r2SCAN+D3(BJ) gives ZnSiN2 (11-20) in #156 (4.6 Å thin film) an electron affinity (EA) of 4.22 eV. r2SCAN+rVV10 gives a nanosheet of SnPbO2 in #11 (1L) an electron affinity (EA) of 2.00 eV. DFT (PBE) predicts that a (100) thin film of ordered Zr0.5Ti0.5O2 (about 8 Å thick, with sulfur in place of the outermost oxygen) has an electron affinity (EA) of 4.53 eV. r2SCAN meta-GGA predicts that the (0001) surface of beta-Si3N4 in P63/m (7.3 Å film) has an electron affinity (EA) of 3.64 eV. As measured, Si3N4 (amorphous) has an electron affinity of 2 eV. HSE06 hybrid DFT gives a (001)-oriented surface of clausthalite (PbSe) (9.4 Å thin film) an electron affinity (EA) of 3.55 eV. Experiment gives PbSe (Fm-3m) an electron affinity of 4.2 eV. r2SCAN meta-GGA gives As substituting for P in a sheet of PbPTe3 (1 in 6) an electron affinity (EA) of 4.24 eV. r2SCAN+D3(BJ)-ATM predicts that a nanosheet of ordered W0.5Mo0.5Se2 in #59 (1L) has an electron affinity (EA) of 3.84 eV. r2SCAN meta-GGA predicts that the (11-20) surface of Rb2PtC2 in P-3m1 (5.5 Å film) has an electron affinity (EA) of 0.34 eV.